Simulation summary

r2SCAN-D4//rev-vdW-DF2 predicts that gaseous MgC17H33NO3 in the saturated vapor over solid Mg2(thd)2(dmamp)2 (molecular solid, space group: P-1, formula units per primitive cell: 1) (remark: the same calculation in rev-vdW-DF2 missed its lab check on differences between like compounds; melting and decomposition are ignored; this method overstates metal-organics' vapor pressures, on average over tenfold; a very soft mode may overstate the entropy and pressure) has a yi at T_sat(1 Torr) of 9.2e-10.
HSE06 ΔSCF predicts that an O atom (bonded to 1 Ga at 1.94 Å, 2 In at 2.20 to 2.24 Å and 1 Hf at 2.37 Å; 4.3 Å from the defect's centre; 1.1 Å into the amorphous In3GaZn2O8 from the interface) at an O vacancy (charge +2; 0.5 Å into the amorphous In3GaZn2O8 from the interface) in a stack of amorphous HfO₂ film on amorphous In₃GaZn₂O₈ (remark: atoms' shifts narrowly missed their lab check; one small model of the interface; includes a wider rearrangement of the stack) has an O 1s binding energy shift with respect to the same atom without the defect of 0.70 eV.
harmonic transition-state theory on optB88-vdW//rev-vdW-DF2 gives (CH₃)₃CNH₂* → CH₃C(CH₂)(CH₃)NH₂* + H* over Mo(110) carrying 1.1 PhMe/nm² (slab cell with a surface area of 1.75 nm²) (remark: the same calculation in rev-vdW-DF2 missed its lab check on clean surfaces' barriers; may be too fast, as any rise to the separated fragments isn't counted) a log10 of the rate constant of the forward reaction in s⁻¹ at 200 °C of 5.8, a log10 of the rate constant of the forward reaction in s⁻¹ at 300 °C of 7.0 and a log10 of the rate constant of the forward reaction in s⁻¹ at 400 °C of 7.8.
HSE06 gives the O–Si complex (O_As–Si_Ga) in zinc-blende gallium arsenide (space group F-43m) (charge +1, spin 1/2, about C1 symmetry, nucleus: Ga with 4 As at 2.45 to 2.46 Å, 4.08 Å from the atom with the most spin) (remark: this charge is never the stable one; the isotropic part lacks core polarization) a ⁶⁹Ga principal hyperfine coupling constant (smallest in magnitude) of 102 MHz, a middle principal value of A(⁶⁹Ga) by magnitude of 104 MHz and a ⁶⁹Ga A-tensor eigenvalue of largest magnitude of 119 MHz.
r2SCAN+rVV10 gives a sulfur adatom on gold (111) (remark: not checked against measurements) an adatom adsorption energy, E_ads = E(slab+atom) − E(slab) − E(atom) of -3.891 eV.
r2SCAN+rVV10 on rev-vdW-DF2 geometries gives an ordered monolayer of the amine C4H11N (R-NH2 → RNH2*, R = butyl) on clean copper (110) surface (Γ = 5.58 molecules nm⁻², 1/cell) (remark: not checked against measurements; a thicker slab binds a little more weakly) an energy change per molecule on reaction of the gas with the uncoated surface (negative if energy is released) of -1.12 eV.
ωB97X-D3(BJ) predicts that the gas-phase insertion BCl3 + GeH2 → BCl2GeH2Cl has a q_Hirshfeld(B) in the product of 0.08 e and a q_Hirshfeld(Ge) in the product of 0.27 e.
ωB97X-D3(BJ) gives the gas-phase insertion TaH3Cp2 + SiH2 → TaH2(SiH3)Cp2 a q_Hirshfeld(Ta) in the product of 0.25 e and a q_Hirshfeld(Si) in the product of 0.08 e.
PBEsol on HSE06 geometries gives Al on Hf's site next to Ti on Hf's site in HfZrO4 (space group Pc) (polar orthorhombic phase, Hf and Zr in alternate (001) planes, charge 0, spin 1/2, about C1 symmetry, nucleus: Al with 6 O at 1.87 to 2.02 Å, part of the defect, 1.87 Å from the atom with the most spin) (remark: a lower, rearranged state exists) a ²⁷Al CQ of -5.53 MHz and a Voronoi spin population of the atom of -0.007 electrons.
r2SCAN+rVV10 gives a single Ti adatom on clean RuAl(110) (unreacted with the surface) (remark: this method missed its lab check; the program warned about an electronic state; the slab's magnetism may be an artefact) a −E_ads, relative to the free atom (positive for stable adsorption) of 5.60 eV.
TASK predicts that near-interface C interstitial in nitrided SiO₂/4H-SiC on the polar faces (1.8 Å into the amorphous SiO2 from interface 1, the Si face, (0001), of 4H-SiC against nitrided SiO2, bonded to 1 C + 1 H at charge +2, bonded to 1 C + 2 Si at charge -2) (remark: one site in one model; the defect moves or rebonds away from this site; the same calculation in HSE06 missed its lab check) has a spacing of the (q/q−1) and (q+1/q) charge transition levels, U_eff = ε(q/q−1) − ε(q+1/q), at q = 0 of 3.12 eV.
r2SCAN gives a substitutional Cu impurity at the B site in cubic boron nitride (overall spin moment 2 μB when the defect charge is 0, 1 μB when it is -1, metastable arrangement when it is 0) (remark: such energies were too low in their lab check) a vertical optical emission energy, conduction band to defect, charge 0 before capture of 3.00 eV, a Franck-Condon photoionization energy for electron release from charge -1 of 3.72 eV, a vertical emission energy for radiative hole capture at charge state -1 of 1.27 eV and an E_opt (vertical), hole photoionization to the valence band from charge 0 of 2.00 eV.
HSE06 on r2SCAN geometries predicts that an O atom (bonded to 2 In and 1 Ga; 3.04 Å from the defect) at two interstitial H from a split H2 (charge 0; as one H on metal and a hydroxyl; the metals nearest to either H are In at 1.8 Å, Ga at 2.3 Å, In at 2.7 Å, In at 2.7 Å and In at 2.8 Å) in amorphous InGaO_x (In/Ga = 1/1) (remark: such values missed their lab check; a learned potential made the glass) has a ¹⁷O quadrupolar coupling constant C_Q of 5.43 MHz.
r2SCAN-D4/SMD//B3LYP-D4 predicts that water-mediated scission of the Si-Si σ bond in SiF₃-SiF₃ in the aqueous phase (silicon cluster model) (+3 explicit H2O, pure H2O, associative) (remark: this method missed its lab check) has a Gibbs energy change ΔG for forming the prereaction complex from the separated reactants at 25 °C of -8.9 kJ/mol, a Gibbs energy of the first transition state relative to the separated reactants (2 Si-O bonds form, 25 °C) of -4.3 kJ/mol, a Gibbs free energy at 25 °C of adduct intermediate Int1 referenced to the infinitely separated reactants of -29.6 kJ/mol, a Gibbs free energy ΔG at 25 °C of the second transition state, in which the Si–O bond breaks and H is transferred, referenced to infinitely separated reactants of -13.5 kJ/mol, a ΔG(IM2) relative to isolated reactants (adduct, T = 25 °C) of -31.3 kJ/mol and a G(TS3) − G(separated reactants), Si–Si breaks, 25 °C of 28.9 kJ/mol.
r2SCAN + T-matrix and Boltzmann transport gives a substitutional H impurity at the P site in zinc-blende boron phosphide (space group F-43m) (charge state -1, 1 unpaired electron, off-center H, free-carrier scattering neglected, defect concentration 1×10²⁰ cm⁻³) (remark: this method missed its lab check on dopants that give free carriers; leaves out scattering by the defect's spin or reorientation) an average inverse relaxation time for phonon-defect scattering at 1.5 THz (mass term only) of 0.031 ns⁻¹, an average inverse relaxation time for phonon-defect scattering at 2 THz (mass term only) of 0.096 ns⁻¹, an average inverse relaxation time for phonon-defect scattering at 3 THz (mass term only) of 0.46 ns⁻¹, an average inverse relaxation time for phonon-defect scattering at 4 THz (mass term only) of 1.4 ns⁻¹, an average inverse relaxation time for phonon-defect scattering at 6 THz (mass term only) of 6.7 ns⁻¹ and an average inverse relaxation time for phonon-defect scattering at 8 THz (mass term only) of 26 ns⁻¹.
r2SCAN gives a S-vacancy complex (S_Si–V_Si) in diamond cubic silicon (lowest-energy structure taken separately for each charge) (remark: the spin is unsure) a lowest eigenvalue of the elastic dipole tensor in charge state 0 (positive for lattice expansion) of -28.4 eV, a median of the three elastic dipole tensor eigenvalues for the defect with charge 0 (positive when the crystal tends to expand) of -9.4 eV and an elastic dipole tensor, max. principal value (q = 0, > 0 for expansion) of -1.7 eV.
ωB97M-V//ωB97X-D3(BJ) gives the gas-phase abstraction MoH2(EtCp)2 + NH2 → MoH(EtCp)2 + NH3 (remark: this method missed its lab check on transition metals' reaction enthalpies) a ΔH_rxn at 298 K of -171.4 kJ/mol, a ΔGr at 1 bar and 100 °C of -171.3 kJ/mol, a ΔGr at 1 bar and 200 °C of -171.1 kJ/mol, a ΔGr at 1 bar and 300 °C of -170.7 kJ/mol and a ΔGr at 1 bar and 400 °C of -170.2 kJ/mol.
r2SCAN predicts that Bi on Ta's site in amorphous Ta50N32O18 (mean over sites) (remark: a learned potential made the glass) has a q_Bader(Bi) of -0.03 e, a volume enclosed by the zero-flux surfaces around Bi of 21.4 Å^3, a magnetic moment of Bi of 0 μB and a separation of the bismuth atom from its closest neighbor of 2.49 Å.
r2SCAN gives a substitutional Au impurity at the In site in cubic indium phosphide (space group F-43m) (lowest-energy structure taken separately for each charge) (remark: the spin is unsure) a V_rel (q = 0) of -8.5 Å^3, a biaxial strain coefficient of the defect formation energy ((001) plane, tensile positive), lowest value over all orientations, charge state 0 of -1 meV/%, a largest (most positive or least negative) strain derivative of the formation energy among defect orientations, (001) biaxial tension, q = 0 of 50 meV/%, a strain derivative of the defect formation energy for uniaxial stress along [110] (tensile strain positive), charge state 0, minimum over defect orientations of -32 meV/% and a rate of change of the formation energy with uniaxial-stress tensile strain along [110], q = 0, highest value over orientations of 31 meV/%.
r2SCAN+rVV10 gives a Hf atom (in C4H12HfN2; bonded to 2 N, and to 3 O of the surface) of the adsorbed product of the step O-H* + O-Hf(NMe2)3* → (O)2Hf(NMe2)2* + HNMe2 (earlier: Hf(NMe2)4 binds at O-H and loses NMe2 as HNMe2) on amorphous Ta2O5 with 4.7 OH per nm² (coverage 0.79 per nm²) (remark: one small patch, and a learned potential made the glass; the surface is metastable, as it has a lower form; the product may have lower forms) a r(Hf-N) of 2.02 Å, a distance from Hf to the nearest surface O atom of 1.99 Å, a d_max(Hf–O_surf) of 2.18 Å and a vertical offset Δz from the highest non-H atom of the pre-adsorption surface of 0.1 Å.
DD-RSH-CAM gives interstitial Ta in Zn4SeS3 (space group P-43m) (an ordered alloy) a closest tantalum–sulfur distance, charge state +5 of 2.27 Å, a closest tantalum–sulfur distance, charge state +4 of 2.56 Å, a closest tantalum–sulfur distance, charge state +3 of 2.57 Å, a closest tantalum–sulfur distance, charge state +2 of 2.62 Å, a closest tantalum–zinc distance, charge state +1 of 2.52 Å and a closest tantalum–sulfur distance, charge state -1 of 2.44 Å.
rev-vdW-DF2 gives the band of the Mo-Cl stretch of Cl bonded to Mo (mixed with the W-O stretch of O bonded to Mo and W; one mode per cell) at the reacting site after the step MoO2Cl2 → MoO2Cl* + Cl* on m-WO₃(001) surface without adsorbates (1.1 nm² per periodic cell) (remark: not checked against measurements; the product may have lower forms) an infrared intensity I⊥ (per cell, field perpendicular to the surface plane) of 6.2 km/mol.
transition-state theory on ωB97M-V//r2SCAN+rVV10 with a CCSD(T) cluster correction gives the etch step (*O)SiF3 + CF3(g) → *OCF3 + SiF3(g) (CF3• breaking the last Si-O back bond, from the O side; once the site has reacted with 1 HF) on a-SiO₂ surface, F surface density 4.1 nm⁻² (1.45 nm² cell, Si site starting with 1.56, 1.56 and 1.57 Å bonds to F and one 1.60 Å bond to O) (remark: this method missed its lab check on barriers; one patch of a glass that a learned potential made; one site of one small amorphous model; semilocal DFT tends to lower or remove radicals' barriers; the surface is metastable, as it has a lower form) a log10 of the rate per empty site in s⁻¹ for gas-phase reactant at 1 Torr crossing the barrier at 25 °C of -44.0, a log10 of the rate per empty site in s⁻¹ for gas-phase reactant at 1 Torr crossing the barrier at 250 °C of -24.5, a log10 of the rate per empty site in s⁻¹ for gas-phase reactant at 1 Torr crossing the barrier at 600 °C of -13.9, a log10 of the rate coefficient in s⁻¹ for crossing the activation barrier from the adsorbed state, 25 °C of -35.6 and a log10 of the rate coefficient in s⁻¹ for crossing the activation barrier from the adsorbed state, 250 °C of -15.3.
PW6B95-D3(BJ)//ωB97X-D3(BJ) gives the homogeneous gas reaction in which BBr₃ and AlI₃ swap ligands to yield BBr₂I and AlBrI₂ (remark: not checked against measurements) a TS enthalpy at 298 K relative to separated reactants (singlet pathway, step 2 of 2) of -22.5 kJ/mol.
ωB97X-D3(BJ) predicts that the complex between the products Si(OCH₃)₂(OH)₂ and CH₃OH of the gas-phase Si(OCH₃)₃(OH) + H₂O protolysis (singlet spin state) has a H–O separation for the bond created by the reaction of 0.97 Å and a Mayer bond order for the hydrogen–oxygen bond established in the course of the reaction of 0.95.
HSE06 (relaxed in HSE06) + transition-state theory with r2SCAN prefactors predicts that H_i in a-InGaZnO₄ (quench rate 270 K/ps) (sample #5, 168 atoms) (remark: a learned potential made the glass; the activation energy is too high, to judge by measurements) has a log D (base 10, D in cm²/s) at 100 °C with EF pinned at the CBM and trapping in the -1 charge state of -14.8, a log D (base 10, D in cm²/s) at 200 °C with EF pinned at the CBM and trapping in the -1 charge state of -12.0, a log D (base 10, D in cm²/s) at 300 °C with EF pinned at the CBM and trapping in the -1 charge state of -10.1 and a log D (base 10, D in cm²/s) at 400 °C with EF pinned at the CBM and trapping in the -1 charge state of -8.9.
r2SCAN gives vacancy-assisted La migration in nickel disilicide (space group Fm-3m) (substituting for Si, as a complex with a vacant Si site) a Bader charge of La in the lowest-energy configuration of 1.38 e, a La magnetic moment in the lowest-energy configuration of 0 μB, a relaxation volume in the lowest-energy state of 8.2 Å^3, a nearest lanthanum-nickel separation in the lowest-energy state of 2.43 Å and a nearest lanthanum-silicon separation in the lowest-energy state of 3.08 Å.
LDA gives rock salt Al0.67Sc0.33N with As on 8.33% of the anion sites (unstressed, disorder represented by a single Al₃₂Sc₁₆N₄₄As₄ quasirandom cell) (remark: the same calculation in r2SCAN+rVV10 missed its lab check) a total energy difference with respect to the wurtzite phase of 144.7 meV per formula unit.
PBEsol on rescaled r2SCAN geometries predicts that an added sulfur atom in amorphous Ta₄N₅ (averaged over structural models, ZPE neglected) (remark: not checked against measurements; a most stable site has a host atom moved to another place, and a lower one may have been missed; a site's energy may be too low, if the glass itself settled; a learned potential made the glass) has a solution energy per atom at the most stable site relative to triplet S₂ gas of -2.26 eV.
TASK on r2SCAN geometries gives substitutionally Hf-doped Zn₂SnO₄ (P₄₁₂₂) (6.25% of Zn sites, 1.5×10²¹ cm⁻³) (neutral dopant in a periodic supercell, site coordinated by 6 O, undoped r2SCAN lattice parameters, site symmetry 2, without SOC) (remark: not checked against measurements; another form is close in energy, and other methods may prefer it) a dopant scattering strength for electrons 1.69 eV from the band edge at scattering vector 0.81 Å⁻¹, as rms matrix element times cell volume of 29 eV Å³.
r2SCAN on r2SCAN+rVV10 geometries gives an O atom (bonded to C; one of 3 alike) of intact adsorbed W(CO)6 on bare W(110) surface (at a coverage of 0.88/nm²) (remark: partly dissociated, with a bond stretched by over 18%; at best metastable, as a reacted form is lower) a Bader effective charge of oxygen in the ground state of -1.11 e and a max–min spread in initial-state O 1s chemical shifts among like atoms of 0.22 eV.
r2SCAN+rVV10 predicts that an O vacancy near the interface of amorphous HfO2 on monolayer WSe2 (4.6 Å into the amorphous HfO2 from interface 1, at a site bonded to 4 Hf) (remark: one site in one model; shallow levels aren't counted; a lower structure may be missing) has a most stable charge state from VBM to CBM of ML WSe₂ of 2 e.